DFT results

Compound; Space group; Functional; Result
niobium dioxide bromide; #129; r²SCAN+rVV10; "electrons' least distance to the next band, among the states near their edge 0.32 eV; holes' least distance to the next band, among the states near their edge 0.87 eV; mean electron mass within the layers 0.29 mₑ"
CuSnTaS5; P21/m; r²SCAN+rVV10; "electrons' least distance to the next band, among the states near their edge 0.05 eV; holes' least distance to the next band, among the states near their edge 0.13 eV; hole mass in the lightest direction within the layers 0.47 mₑ; ratio of the heaviest to the lightest hole mass within the layers 18.9"
LiBiO₂; #72; DFT (r2SCAN); "electrons' least distance to the next band, among the states near their edge 0.00 eV; holes' least distance to the next band, among the states near their edge 0.20 eV"
Sr₃Sc₂O₅I₂; #139; r²SCAN+rVV10; "electrons' least distance to the next band, among the states near their edge 0.12 eV; holes' least distance to the next band, among the states near their edge 0.00 eV; distance from the electrons' edge to the other spin's 0.00 eV; distance from the holes' edge to the other spin's 0.00 eV; mean mass of the heavier carrier 1.22 mₑ; ratio of the heavier carrier's mean mass to the lighter one's 1.43"
Ca3H4Br2; I4/mmm; r²SCAN+rVV10; "electrons' least distance to the next band, among the states near their edge 1.77 eV; holes' least distance to the next band, among the states near their edge 1.00 eV; mean mass of the heavier carrier 1.90 mₑ; ratio of the heavier carrier's mean mass to the lighter one's 2.24"
Ba₂BiPaO₆; #148; DFT (r2SCAN); "electrons' least distance to the next band, among the states near their edge 0.44 eV; holes' least distance to the next band, among the states near their edge 1.19 eV; distance from the electrons' edge to the other spin's 0.00 eV; distance from the holes' edge to the other spin's 0.00 eV"
Mg2P2Se6; R-3; r²SCAN+rVV10; "electrons' least distance to the next band, among the states near their edge 0.13 eV; holes' least distance to the next band, among the states near their edge 0.29 eV"
Ba₂Mn₂SbAsF₂; #129; DFT (r2SCAN); "electrons' least distance to the next band, among the states near their edge 0.00 eV; holes' least distance to the next band, among the states near their edge 0.00 eV"
Ba2FeNbO6; P4/mmm; DFT (r2SCAN); "electrons' least distance to the next band, among the states near their edge 0.92 eV; holes' least distance to the next band, among the states near their edge 0.91 eV"
vanadium pentoxide; #63; r²SCAN+rVV10; "electrons' least distance to the next band, among the states near their edge 0.08 eV; holes' least distance to the next band, among the states near their edge 0.00 eV; mean electron mass within the layers 0.26 mₑ"
Si12O23; P1; DFT (r2SCAN); "electrons' least distance to the next band, among the states near their edge 0.65 eV; holes' least distance to the next band, among the states near their edge 1.29 eV; distance from the electrons' edge to the other spin's 0.00 eV; distance from the holes' edge to the other spin's 0.00 eV; mean mass of the heavier carrier 0.88 mₑ; ratio of the heavier carrier's mean mass to the lighter one's 1.11"